With r²SCAN, we obtain for the (001) face of TaVW (Imma) (half a plane of V termination above Ta) an outward relaxation of surface V atoms relative to the slab center of -0.12 Å.
Calculations on the (001) face of Ba<sub>4</sub>Bi<sub>3</sub>O<sub>10</sub> (I4/mmm) (O termination above Ba) with r²SCAN yield an outward relaxation of surface O atoms relative to the slab center of -0.04 Å.
Calculations on the (001) face of sodium sulfate-V (2 O termination above Na<sub>2</sub>S) with r²SCAN yield an outward relaxation of surface O atoms relative to the slab center of 0.01 Å.
Calculations on the (001) face of anti-ThCr2Si2-type La<sub>2</sub>BiO<sub>2</sub> (half a plane of Bi termination above La) with r²SCAN yield an outward relaxation of surface Bi atoms relative to the slab center of -0.23 Å.
Calculations on the (114) surface of D023 HfAl3 (I4/mmm) (ending in HfAl3 over HfAl3) with r²SCAN yield an outward relaxation of surface Hf atoms relative to the slab center of -0.07 Å.
With r²SCAN, we obtain for the (10-10) surface of HP-Bi2O3 (P31c) (ending in O over O) an outward relaxation of surface O atoms relative to the slab center of -0.59 Å.
Calculations on the (010) face of CaV<sub>2</sub>O<sub>6</sub> (calcium metavanadate) (C2/m) (CaV<sub>2</sub>O<sub>6</sub> termination above CaV<sub>2</sub>O<sub>6</sub>) with r²SCAN yield an outward relaxation of surface V atoms relative to the slab center of -0.14 Å and an outward relaxation of surface Ca atoms relative to the slab center of 0.04 Å.
Calculations on the (001) surface of FeB-type MnB (Pnma) (ending in MnB over MnB) with r²SCAN yield an outward relaxation of surface Mn atoms relative to the slab center of 0.03 Å and an outward relaxation of surface B atoms relative to the slab center of -0.10 Å.
With r2SCAN+U, we obtain for the (001) surface of Rb2Ni(H2P2O7)2·2H2O (P-1) (ending in O over HO) an outward relaxation of surface O atoms relative to the slab center of -0.01 Å.
Calculations on the (100) face of defect chalcopyrite HgAl<sub>2</sub>S<sub>4</sub> (half a plane of S termination above half a plane of S and HgAl<sub>2</sub>) with r²SCAN yield an outward relaxation of surface S atoms relative to the slab center of 0.11 Å.
Calculations on the (110) face of Pd<sub>4</sub>Sb (I4/m) (half a plane of Sb termination above Pd) with r²SCAN yield an outward relaxation of surface Sb atoms relative to the slab center of -0.28 Å.
Calculations on the (021) face of MnSc<sub>2</sub>TeO<sub>8</sub> (Cmmm) (half a plane of O termination above half a plane of TeO<sub>2</sub>, half a plane of O and Sc) with r2SCAN+U yield an outward relaxation of surface O atoms relative to the slab center of -0.10 Å.